First-principles data

Crystal & Space group & Method & γ_surf [J m⁻²] \\
\hline
PtSnI6(11-26) surface & R-3 & r²SCAN+rVV10 & 0.27 \\